- KGaF3 [P-1]: PBEsol+D3(BJ) (remark: doubtful) hole effective mass (harmonic mean over directions) 4.514 m₀
- LuSbO4 [I41/a]: HISS (remark: doubtful) hole effective mass (harmonic mean over directions) 1.308 m₀
- HfRuTe [F-43m]: GGA-PBEsol (remark: doubtful: the gap is so narrow that the bands may be inverted) hole effective mass (harmonic mean over directions) 0.276 m₀
- Ba2Sc2O5 [C2/m]: r²SCAN (remark: doubtful: two programs disagree under PBEsol) hole effective mass (harmonic mean over directions) 2.349 m₀
- LuGaAl2O6 [R3m]: AM05 hole effective mass (harmonic mean over directions) 0.931 m₀
- CuHg2AlSe3S [Cm]: r²SCAN (remark: doubtful: the gap is so narrow that the bands may be inverted) hole effective mass (harmonic mean over directions) 0.424 m₀
- BaSrAuO2I [C2/m]: r²SCAN hole effective mass (harmonic mean over directions) 4.605 m₀, highest zone-center phonon frequency of the computed cell 586.7 cm⁻¹, energy relative to the composition-weighted average of Ba2AuO2I and Sr2AuO2I in their R-3m forms 5.564 meV atom⁻¹
- MgCd5Se2Te4 [P3m1]: AM05 hole effective mass (harmonic mean over directions) 0.219 m₀
- Cs3KAg2As2 [Pm]: r²SCAN hole effective mass (harmonic mean over directions) 1.803 m₀, highest zone-center phonon frequency of the computed cell 215.7 cm⁻¹, energy relative to the composition-weighted average of Cs2AgAs and K2AgAs in their Cmcm forms 13.43 meV atom⁻¹
- K2Cs2SSe [P4mm]: vdW-DF-cx (remark: doubtful) hole effective mass (harmonic mean over directions) 1.900 m₀
- Ba2Lu2O5 [Ima2]: r2SCAN+D3(BJ)-ATM (remark: doubtful) hole effective mass (harmonic mean over directions) 0.905 m₀
- RbNaCa2AsSb [P4mm]: LDA hole effective mass (harmonic mean over directions) 0.743 m₀
- CsSnTe2S [P1]: TASK hole effective mass (harmonic mean over directions) 0.740 m₀
- Al2PSbO8 [Cmmm]: r²SCAN hole effective mass (harmonic mean over directions) 1.461 m₀
- MgLu2SiO6 [I4/m]: r²SCAN (remark: doubtful) hole effective mass (harmonic mean over directions) 2.129 m₀
- ScBiSe3 [P21/m]: GLLB-SC hole effective mass (harmonic mean over directions) 0.557 m₀